Computed values

* Hf2Co2Au [P4/mbm], (100) surface, 3.5 Å film: GGA-PBEsol density of states within about 0.2 eV of the Fermi level 0.952 states/eV per atom, largest spin moment on one atom 0.527 μB